tetragonal YSc₂Pd₃ [P4/mmm] / HSEsol / N(E) within ~0.2 eV of E_F 0.506 states/eV per atom
tetragonal SrBeAsH [P4/nmm], neutral oxygen at an interstitial site (Oᵢ), 32-atom supercell, elemental reference states / HSE06 (remark: doubtful: it includes the strain energy of another functional's geometry) / defect formation energy -3.4 eV
tetragonal Sc₂Mn₂CSi₂(100) surface [I4/mmm], 3.8 Å thick film / HSE06 (remark: doubtful: it includes the strain energy of another functional's geometry) / surface energy per unit area 1.5 J m⁻²
cinnabar-type mercury telluride, substitutional magnesium on the mercury site (MgHg), doped with 8.33% magnesium / HSE06 / computed largest eigenvalue gap in the neighborhood of the Fermi level 1.328 eV / computed energy of the lowest unoccupied state relative to the highest occupied state 1.328 eV; vs lab value: undoped HgTe (zincblende, F-43m): band gap = 0.0 eV (298 K, zero-gap, direct)